Simulation summary

Compound  Symmetry  Functional  Result
holmium thulium nitride (HoTm₅N₆)  C2/m, monoclinic  r²SCAN  formation enthalpy -2.12 eV atom⁻¹
intermetallic Ni₃AuGa₂  P4/mmm, tetragonal  r²SCAN  imaginary part of the dielectric constant due to interband transitions at 3 eV 6.7; imaginary part of the dielectric constant due to interband transitions at 5 eV 8.2